Computed values

cubic Y2O3 in Ia-3, Ca on Y's site next to a vacancy of O, charge 0, spin 1/2, on the Y site with 6 O at a mean 2.28 Å, about C1 symmetry, nucleus: Y with 5 O at 2.17 to 2.31 Å, 3.71 Å from the atom with the most spin
functional: hybrid DFT (HSE06)
remark: the isotropic part lacks core polarization
isotropic hyperfine constant a of yttrium-89: -27.1 MHz
anisotropic ⁸⁹Y hyperfine parameter b (A∥ = a + 2b): -4.15 MHz